Calculated properties

At the GGA-PBE level, a free-standing 2D crystal of TaWS₂Se₂ shows a near-Fermi-level density of states (DOS, window half-width ≈ 0.2 eV) of 0.558 states/eV per atom.

At the PBEsol+D3(BJ) level, NaCdBO3 (C2/c) shows an electron effective mass of 0.43 m_e.

According to LDA, Ge8SSe7 (Pm) (+2.4% uniaxial strain along [010]) has a calculated minimum direct energy gap of 0.633 eV.

At the GGA-PBEsol level, Y₃ScSi₆N₈O₆ (Cm, #8) (+1% strain along [100], no Poisson relaxation) shows an energy relative to the unstrained structure of 1.055 meV atom⁻¹ and a uniaxial tensile stress (negative in compression) of 3.232 GPa.

According to MACE-MPA-0 (machine-learned potential), CaPbTi₂O₆ (Amm2, #38) has a ΔE relative to I4mm of -20.77 meV atom⁻¹.

According to LDA, Ru₂CoPdSi₈ (P2/m, #10) has a crystallographic density D_x of 5.741 g/cm^3, an average nearest-neighbor distance ⟨d_NN⟩ of 2.340 Å, a lattice parameter a of 6.873 Å, a lattice constant b of 3.805 Å, a cell length c of 7.021 Å and a lattice angle β of the conventional cell of 111.1 °.

At the GGA-PBEsol level, NaLuHf2O6 (Pmm2) shows a calculated E_gap of 3.13 eV.

At the PBE+D3(BJ) level, zirconium(IV) sulfide (P3̄m1, #164) shows a crystallographic density D_x of 3.942 g/cm^3, an average nearest-neighbor distance ⟨d_NN⟩ of 2.557 Å, a lattice parameter a of 3.635 Å, a cell length c of 5.720 Å and an average distance from the Zr site to its 6 nearest neighbors of 2.557 Å. Measurements on it find a density of 3.87 g/cm³ (hexagonal) and a = 3.66, c = 5.825 Å (hexagonal).